With MACE-MPA-0 (machine-learned potential), we obtain for BiSbS2O2 (space group Cmcm) (remark: doubtful: the cell and its end members may not have kept one structure) an energy of mixing ΔE_mix (reference states: BiSO and SbSO, both in space group I4/mmm) of -18.18 meV per atom.
Calculations on Bi₃SbS₄O₄ (space group Amm2) with r2SCAN (remark: doubtful: the cell and its end members may not have kept one structure) yield an energy of mixing ΔE_mix (reference states: BiSO and SbSO, both in space group I4/mmm) of -7.626 meV per atom.